1. Ti3NTe in Cmcm: r2SCAN meta-GGA average Bader charge of Ti 1.16 e, average Bader charge of N -1.97 e, average Bader charge of Te -1.52 e
2. orthorhombic BaZn₃Al₂ in Cmcm: r2SCAN meta-GGA average Bader charge of Ba 1.16 e, average Bader charge of Zn -0.82 e, average Bader charge of Al 0.65 e
3. orthorhombic NiRhPtGe in Fmmm: r2SCAN meta-GGA average Bader charge of Ni 0.22 e, average Bader charge of Rh -0.19 e, average Bader charge of Pt -0.63 e, average Bader charge of Ge 0.59 e
4. orthorhombic Na₂HgPb in Cmcm: r2SCAN meta-GGA average Bader charge of Na 0.79 e, average Bader charge of Hg -0.58 e, average Bader charge of Pb -1.00 e
5. orthorhombic Mg₂Ga in Pnma: r2SCAN meta-GGA average Bader charge of Mg 1.45 e, average Bader charge of Ga -2.89 e
6. cubic ScMgZnGa in F4̄3m: r2SCAN meta-GGA average Bader charge of Sc 1.38 e, average Bader charge of Mg 1.57 e, average Bader charge of Zn -1.24 e, average Bader charge of Ga -1.70 e
7. cubic LaMgCuAu in F4̄3m: r2SCAN meta-GGA average Bader charge of La 1.42 e, average Bader charge of Mg 1.43 e, average Bader charge of Cu -1.05 e, average Bader charge of Au -1.80 e
8. orthorhombic CsCaPdF₆ in Imma: r2SCAN meta-GGA average Bader charge of Cs 0.94 e, average Bader charge of Ca 1.71 e, average Bader charge of Pd 1.59 e, average Bader charge of F -0.71 e